compound; symmetry; system; functional; remark; result
alpha-quartz SiO2; P3221; Zn on Si's site, charge -2, atom: Si with 4 O at 1.56 to 1.65 Å, 3.1 Å from the defect; r2SCAN meta-GGA; -; "ground-state partial charge on silicon from Bader analysis 3.23 e; Bader charge difference Δq of Si (defective minus pristine crystal) -0.03 e"
bare β-Si3N4(0001); -; "surface Si atom (bonded to 3 N, and to C of the adsorbate; 0.2 Å below the adsorbate-free surface's top heavy atom) beside intact adsorbed RuCp2, coverage 0.67 per nm²"; r2SCAN on r2SCAN+rVV10 geometries; "the surface is metastable, as it has a lower form; partly dissociated, with a bond stretched by over 18%"; "initial-state Bader charge of Si (no core hole) 2.97 e; Bader charge of Si with the core hole (hole charge included) 2.62 e"